First-principles data

With HSE06@PBE, we obtain for RbLiNb2O6 (R32) (on the lattice of KLiNb2O6) a calculated band gap Eg of 3.65 eV. Calculations on TaBiSn2O6 (Pmm2) with rev-vdW-DF2 yield a mean atomic volume of 16.6 Å³/atom.